DFT results

Task: estimate the Boltzmann equation in r²SCAN, with Co's mass set to 27 result for BCoO<sub>3</sub> (R-3c, #167) (temperature: 300, mass of: Co, mass: 27.0).
Answer: share of κ<sub>lat</sub> due to interband phonon tunnelling at 300 K (r2SCAN, Boltzmann equation, mass substitution on one element) 1.00 %, relative weight of four-phonon processes in the scattering of heat-conducting phonons at 300 K after changing the mass of one atomic species (r2SCAN Boltzmann transport) 3.0 %, Λ<sub>50</sub> at 300 K (phonon BTE, r2SCAN, mass of one element changed) 70.1 nm, lattice thermal conductivity along the a axis at 300 K from the Boltzmann transport equation in r2SCAN with the atomic mass of one element changed 80.19 W m-1 K-1, κ<sub>l</sub>,b (300 K, BTE, r2SCAN, mass substitution on one element) 80.19 W m-1 K-1 and κ<sub>L</sub> along c at 300 K (r2SCAN BTE, mass of one atomic species changed) 78.55 W m-1 K-1